First-principles data

1. the reaction CCHCO* → CHC* + CO* on Mo(110): harmonic transition-state theory on RPBE//rev-vdW-DF2 log10 k_f(200 °C) in s⁻¹ 6.9, log10 k_f(300 °C) in s⁻¹ 8.1, log10 k_f(400 °C) in s⁻¹ 8.9, log10 k_b (s⁻¹ per site, unit coverages) at 300 °C 0.1
2. reaction Ru(acac)2(CO)* → Ru(acac)(CO)* + acac* on Ru(0001), acac: acetylacetonate: harmonic transition-state theory on RPBE//rev-vdW-DF2 log10 k_f(200 °C) in s⁻¹ 10.6, log10 k_f(300 °C) in s⁻¹ 11.0, log10 k_f(400 °C) in s⁻¹ 11.3, log10 k_b (s⁻¹ per site, unit coverages) at 300 °C 2.1